First-principles data

ωB97M-V/SMD//B3LYP-D4 run on intermediate that forms when the F⁻ ion cleaves the In–N bond of an aqueous InCl2(H2O)-NHIn(OH)2(H2O) cluster representing InN, 3 further explicit waters, etchant at 1 mol/L, a path on which the metal first binds the new group; at this point: with the bond whole and a new group other than water on the metal finished: In-N WBO (bond to leaving group) = 0.42, IAO atomic charge at the In centre = 1.32 e, net atomic charge of the leaving N from IAO population analysis = -1.01 e, In-F Wiberg bond order (new bond) = 0.34